## VCo₃Be₂ (Cmmm)
DFT (r2SCAN) results
mass per unit volume: 7.03 g/cc
decomposition energy ΔEd (compound minus competing phases): 64 meV per atom
cohesive energy: 4.60 eV per atom
total density of states (TDOS) at EF: 0.08 per eV per atom

## Ti₂CuSn (Pmmn)
DFT (r2SCAN) results
mass per unit volume: 6.92 g/cc
decomposition energy ΔEd (compound minus competing phases): 58 meV per atom
cohesive energy: 4.39 eV per atom
total density of states (TDOS) at EF: 0.47 per eV per atom

## ScZr4Ti3Fe16 (P-43m)
DFT (r2SCAN) results
mass per unit volume: 7.02 g/cc
decomposition energy ΔEd (compound minus competing phases): 0 meV per atom
cohesive energy: 5.02 eV per atom
total density of states (TDOS) at EF: 0.58 per eV per atom

## CdZnSn₂Sb₄ (Pc)
r²SCAN+rVV10 results
mass per unit volume: 5.73 g/cc
decomposition energy ΔEd (compound minus competing phases): 16 meV per atom
cohesive energy: 2.69 eV per atom

## Ba₂La₂NiAs₄ (P2/m)
DFT (r2SCAN) results
mass per unit volume: 5.70 g/cc
decomposition energy ΔEd (compound minus competing phases): 79 meV per atom
cohesive energy: 4.45 eV per atom
total density of states (TDOS) at EF: 0.19 per eV per atom

## Si₂CO₆ (I4₁/a)
r²SCAN+rVV10 results
mass per unit volume: 2.29 g/cc
decomposition energy ΔEd (compound minus competing phases): 20 meV per atom
cohesive energy: 6.30 eV per atom

## Sc(H₂PO₄)₃ (R3c)
r²SCAN+rVV10 results
mass per unit volume: 2.09 g/cc
decomposition energy ΔEd (compound minus competing phases): 9 meV per atom
cohesive energy: 4.93 eV per atom

## HfTa2W4 (C2/m)
DFT (r2SCAN) results
mass per unit volume: 17.77 g/cc
decomposition energy ΔEd (compound minus competing phases): 143 meV per atom
cohesive energy: 7.72 eV per atom
total density of states (TDOS) at EF: 0.85 per eV per atom

## FePdAl₂ (Fm3̄m), spin polarization neglected
r²SCAN+rVV10 results
mass per unit volume: 7.10 g/cc
cohesive energy: 4.68 eV per atom
total density of states (TDOS) at EF: 0.547 per eV per atom

## RhAu₃Sb₂ (Pm)
r²SCAN+rVV10 results
mass per unit volume: 13.08 g/cc
decomposition energy ΔEd (compound minus competing phases): 51 meV per atom
cohesive energy: 4.01 eV per atom
total density of states (TDOS) at EF: 0.28 per eV per atom

## PtSi₂P₄ (P3̄)
r²SCAN+rVV10 results
mass per unit volume: 4.81 g/cc
decomposition energy ΔEd (compound minus competing phases): 54 meV per atom
cohesive energy: 4.66 eV per atom

## CrSbS₃ (Pnma)
DFT (r2SCAN) results
mass per unit volume: 4.29 g/cc
decomposition energy ΔEd (compound minus competing phases): -19 meV per atom
cohesive energy: 3.67 eV per atom

## Y2Cu2MgS5 (P21/c)
r²SCAN+rVV10 results
mass per unit volume: 4.32 g/cc
decomposition energy ΔEd (compound minus competing phases): 25 meV per atom
cohesive energy: 5.03 eV per atom

## ZnInTe (Pnma)
r²SCAN+rVV10 results
mass per unit volume: 6.38 g/cc
decomposition energy ΔEd (compound minus competing phases): 238 meV per atom
cohesive energy: 2.40 eV per atom
total density of states (TDOS) at EF: 0.28 per eV per atom

## DyZr3N2 (P-3m1)
DFT (r2SCAN) results
mass per unit volume: 7.59 g/cc
decomposition energy ΔEd (compound minus competing phases): 75 meV per atom
total density of states (TDOS) at EF: 0.64 per eV per atom

## Si₃B₁₀C (Cm)
r²SCAN+rVV10 results
mass per unit volume: 2.53 g/cc
cohesive energy: 6.05 eV per atom